crystal, case, method, remark, thermodynamic energy threshold E_thr at 0 K [eV]
electron-impact fragmentation of In(CF3)3 gas into the positive ion In(CF3)2⁺ and the negative ion CF3⁻, -, B2GP-PLYP-D3(BJ)//ωB97X-D3(BJ), not checked against measurements, 8.34
appearance of F⁺ from gaseous CF2CFCF2 under electron impact (co-products: CF2CFCF + 2 e⁻), parent molecule: pentafluoroallyl radical, ωB97M-V//ωB97X-D3(BJ), not checked against measurements, 21.76
gas-phase dissociative electron attachment e⁻ + AlCpCl → AlCp + Cl⁻, -, ωB97M-V//ωB97X-D3(BJ), not checked against measurements, -0.93
electron attachment to an isolated SeH(SH) molecule with dissociation into neutral SeH and the SH⁻ anion, -, CCSD(T)//ωB97X-D3(BJ), not checked against measurements, 0.05
electron-impact ion-pair formation from gas-phase CoOBr2 giving CoBr2⁺ and O⁻, -, ωB97M-V//ωB97X-D3(BJ), "not checked against measurements; unsure, as CCSD(T) disagrees; a ground state's spin is unsure", 10.35
fragmentation of a free Sn(SiH3) molecule into Sn⁺ + SiH3⁻ by inelastic electron scattering, -, ωB97M-V//ωB97X-D3(BJ), not checked against measurements, 7.77
gas-phase EI fragmentation pathway RuCl2(NH2) + e⁻ → [RuCl2]⁺ + NH2 + 2e⁻, -, PBE0-D3(BJ)//ωB97X-D3(BJ), not checked against measurements, 11.83
gas-phase ion-pair formation e⁻ + Co(CO)(NO)(NCMe) → Co(NO)(NCMe)⁻ + CO⁺ + e⁻, NCMe: acetonitrile, B2GP-PLYP-D3(BJ)//ωB97X-D3(BJ), not checked against measurements, 14.51
gas-phase dissociative ionization e⁻ + CF3CF=CHF → CHF=CF⁺ + CF3 + 2 e⁻, "parent molecule: (Z)-1,2,3,3,3-pentafluoropropene", PBE0-D3(BJ)//ωB97X-D3(BJ), a ground state's spin is unsure, 14.33
the gas-phase dissociative ionization e⁻ + PbI3 → PbI2⁺ (rearranged) + I + 2 e⁻, -, r²SCAN-D4//ωB97X-D3(BJ), not checked against measurements, 9.30
the gas-phase dissociative ionization e⁻ + BCl2(NSi2H6) → BCl(NSi2H6)⁺ + Cl + 2 e⁻, -, CCSD(T)//ωB97X-D3(BJ), not checked against measurements, 11.31
electron-impact ion-pair formation from gas-phase GeCl3(NSi2H6) giving GeCl2(NSi2H6)⁺ and Cl⁻, -, B2GP-PLYP-D3(BJ)//ωB97X-D3(BJ), not checked against measurements, 7.84
the gas-phase dissociative electron attachment e⁻ + SiMe(NC4H8) → SiMe + NC4H8⁻, ligand: pyrrolidino, PBE0-D3(BJ)//ωB97X-D3(BJ), not checked against measurements, 3.41
NH2⁺ + SnH2 + 2e⁻ fragmentation channel of gas-phase SnH2(NH2) under electron impact, -, CCSD(T)//ωB97X-D3(BJ), not checked against measurements, 13.18
electron-impact ion-pair formation from gas-phase MoO2S giving MoO2⁺ and S⁻, -, ωB97M-V//ωB97X-D3(BJ), not checked against measurements, 10.51
the gas-phase dissociative electron attachment e⁻ + Ta(NtBu)Br2 → TaBr2⁻ + NtBu, -, ωB97M-V//ωB97X-D3(BJ), not checked against measurements; a ground state's spin is unsure, 4.28
the gas-phase dissociative ionization e⁻ + Ti(MeCp)Cl3 → Ti(MeCp)Cl2 + Cl⁺ + 2 e⁻, -, PBE0-D3(BJ)//ωB97X-D3(BJ), not checked against measurements, 16.56
GaBr2⁺ + Br + 2e⁻ channel in electron ionization of gaseous GaBr3, -, ωB97M-V//ωB97X-D3(BJ), not checked against measurements, 11.22
gas-phase ion-pair formation e⁻ + Hf(vinyl)4 → Hf(vinyl)3⁺ + C2H3⁻ + e⁻, -, ωB97M-V//ωB97X-D3(BJ), not checked against measurements, 8.64
the gas-phase dissociative electron attachment e⁻ + CrOF3 → CrF3 + O⁻, -, r²SCAN-D4//ωB97X-D3(BJ), not checked against measurements, 3.15
fragmentation of a free V(NH2) molecule into V⁺ + NH2⁻ by inelastic electron scattering, -, B2GP-PLYP-D3(BJ)//ωB97X-D3(BJ), not checked against measurements, 9.27
reaction WCl5(NH2)(g) + e⁻ → WCl5⁻(g) + NH2⁺(g) + e⁻, -, B2GP-PLYP-D3(BJ)//ωB97X-D3(BJ), not checked against measurements, 10.28
gas-phase ion-pair formation e⁻ + Ru(allyl)(CO)3 → Ru(allyl)(CO)2⁻ + CO⁺ + e⁻, -, PBE0-D3(BJ)//ωB97X-D3(BJ), not checked against measurements, 13.54
the gas-phase dissociative electron attachment e⁻ + BF3(OMe2) → BF2(OMe2)⁻ (as loosely held pieces) + F, -, CCSD(T)//ωB97X-D3(BJ), not checked against measurements, 6.54
the gas-phase ion-pair formation e⁻ + Co(allyl)(CO)2 → Co(allyl)(CO)⁻ + CO⁺ + e⁻, -, ωB97M-V//ωB97X-D3(BJ), not checked against measurements; the double hybrid and the other functionals disagree, 14.56
gas-phase EI fragmentation pathway ZnCl(NiPr2) + e⁻ → [ZnCl]⁺ + NiPr2 + 2e⁻, -, r²SCAN-D4//ωB97X-D3(BJ), not checked against measurements, 11.97
gas-phase dissociative electron attachment e⁻ + BMeI2 → BMeI⁻ + I, -, PBE0-D3(BJ)//ωB97X-D3(BJ), not checked against measurements, 2.66
gas-phase dissociative ionization e⁻ + GaMe3(NCMe) → GaMe3⁺ + MeCN + 2 e⁻, NCMe: acetonitrile, B2GP-PLYP-D3(BJ)//ωB97X-D3(BJ), not checked against measurements, 9.00
the gas-phase dissociative electron attachment e⁻ + SiF4(py) → SiF3(py) + F⁻, py: pyridine, B2GP-PLYP-D3(BJ)//ωB97X-D3(BJ), not checked against measurements, 2.41
ReO + F⁻ channel of DEA to gaseous ReOF, -, CCSD(T)//ωB97X-D3(BJ), not checked against measurements; some of this molecule's thresholds have a large triples correction; a ground state's spin is unsure; lacks the spin-orbit correction, 2.46
the gas-phase ion-pair formation e⁻ + MoO2Br2 → MoO2Br⁺ + Br⁻ + e⁻, -, ωB97M-V//ωB97X-D3(BJ), not checked against measurements, 9.48
gas-phase dissociative ionization e⁻ + AlMe(iBu) → AlMe⁺ + iBu + 2 e⁻, -, B2GP-PLYP-D3(BJ)//ωB97X-D3(BJ), not checked against measurements, 9.38